Within r2SCAN, the (114) surface of HgAl2S4 in I-4, No. 82 is found to have a surface energy σ of 0.64 J m⁻². Within r2SCAN+rVV10, the (110) surface of TiMoRe2 in Fm-3m is found to have a surface energy σ of 3.63 J m⁻². The (001) surface of CaSc2Se4 in P2/m, No. 10 was studied in r2SCAN, where its surface energy σ equals 0.59 J m⁻². The (112) surface of AgCu7In8Te16 in I-4, No. 82 was studied in r2SCAN, where its surface energy σ equals 0.39 J m⁻². Within r2SCAN, the (110) surface of Zr4Mo7TeO32 in P1 is found to have a surface energy σ of 0.71 J m⁻². Within r2SCAN+U, the (112) surface of lithium iron(III) oxide in P4_12_12, No. 92 is found to have a surface energy σ of 1.29 J m⁻². The (010) surface of GaAl3N4 in Pm, No. 6 was studied in r2SCAN+rVV10, where its surface energy σ equals 2.58 J m⁻². Within r2SCAN, the (101) surface of Ni14ZnSi in I4/mmm is found to have a surface energy σ of 2.36 J m⁻².